Simulation summary

a single Rh adatom on W(100) by r2SCAN+rVV10 (remark: the slab's magnetism may be an artefact) => nearest-neighbor W distance at the lowest-energy site 2.58 angstrom, perpendicular height over the clean surface's highest atom, in the most favorable site 1.25 angstrom, Bader charge in the ground-state adsorption site -0.92 e, adatom local spin magnetic moment, magnitude, by Hirshfeld analysis at the energetically most favorable site 0.00 Bohr magnetons